Computed values

tetragonal Pt₈W (space group I4/mmm, no. 139) | HSE06 hybrid DFT | near-Fermi-level density of states (DOS, window half-width ≈ 0.2 eV): 0.662 states/eV per atom
MgMnGe, (100) film, about 8 Å thick | DFT (PBEsol) | near-Fermi-level density of states (DOS, window half-width ≈ 0.2 eV): 0.636 states/eV per atom | spin polarization around the Fermi energy: 0.91 % | largest local spin magnetic moment μ_spin: 2.667 μ_B
ScPd (space group Cmcm) | DFT-LDA | near-Fermi-level density of states (DOS, window half-width ≈ 0.2 eV): 0.703 states/eV per atom | ⟨vF⟩: 4.090 10⁵ m/s
Y₂Mg₄Ca₃, film with its surfaces parallel to the (0001) planes, thickness ≈ 10 Å, indices referred to the ordered cell, Ba substituted for the outermost Ca | DFT (PBEsol) | near-Fermi-level density of states (DOS, window half-width ≈ 0.2 eV): 1.232 states/eV per atom
monoclinic W₄Nb (space group C2/m, no. 12) | r²SCAN+SOC | near-Fermi-level density of states (DOS, window half-width ≈ 0.2 eV): 0.362 states/eV per atom
cubic NbTi(110) surface (space group Pm3̄m, no. 221), 4.6 Å thin film | HSE06 hybrid DFT | near-Fermi-level density of states (DOS, window half-width ≈ 0.2 eV): 1.112 states/eV per atom
FeCo3Ni3 (space group P63/m), (0001) surface, 10.0 Å film | HSE06 hybrid DFT (remark: doubtful) | near-Fermi-level density of states (DOS, window half-width ≈ 0.2 eV): 0.199 states/eV per atom | spin polarization around the Fermi energy: 14.67 %
monoclinic Bi₂AuPtBa (space group P2₁/m, no. 11) | DFT-LDA | near-Fermi-level density of states (DOS, window half-width ≈ 0.2 eV): 0.380 states/eV per atom
tetragonal Sn₆Ni₄Y(001) surface (space group I4̄2m, no. 121), 9.3 Å thin film | DFT-LDA | near-Fermi-level density of states (DOS, window half-width ≈ 0.2 eV): 0.591 states/eV per atom
Mg6AuGa (space group I4/mmm), (100) surface, 4.9 Å film | r²SCAN+D3(BJ) (remark: doubtful) | near-Fermi-level density of states (DOS, window half-width ≈ 0.2 eV): 0.338 states/eV per atom
tetragonal CuPt(001) surface (space group I4₁/amd, no. 141), 20.9 Å thin film | HSE06 hybrid DFT | near-Fermi-level density of states (DOS, window half-width ≈ 0.2 eV): 0.536 states/eV per atom
orthorhombic GaY₂Te(001) surface (space group Cmcm, no. 63), 4.1 Å thin film | HISS | near-Fermi-level density of states (DOS, window half-width ≈ 0.2 eV): 0.476 states/eV per atom